Crystal & Symmetry & System & Theory & Result \\
\hline
Sn2TeSe & Pmc21 & - & rVV10 & unit cell dimension a 4.390 Å; lattice parameter b 4.735 Å; unit-cell parameter c 12.18 Å; crystal density 5.822 g/cm³; mean distance to the closest neighbouring atom 2.869 Å \\
Ti2ZrHfSi4 & Pm & ε_[001] = +1.5%, uniaxial & PBE & unit cell dimension a 5.150 Å; lattice parameter b 3.696 Å; unit-cell parameter c 6.882 Å; crystal density 6.058 g/cm³; mean distance to the closest neighbouring atom 2.542 Å; distance from hafnium to the closest atom in its first coordination shell 2.664 Å \\